Computed values

At the HSE06 on r²SCAN geometries level, an O atom (bonded to 1 In and 2 Ga; 3.89 Å from the defect) at an O vacancy holding one H (charge -1; as H on metal; the missing O was bonded to 1 In, 1 Ga and 2 Zn; nearest metals Zn at 1.6 Å, Zn at 1.9 Å, Ga at 2.2 Å, In at 2.6 Å and Ga at 3.0 Å) in a-InGaZnO$_4$ model prepared by cooling at 3 K/ps (remark: such values missed their lab check; a learned potential made the glass; metals trap two of the electrons, and in HSE06 such forms are almost never as stable as charge +1) shows a ¹⁷O C_Q of 4.41 MHz.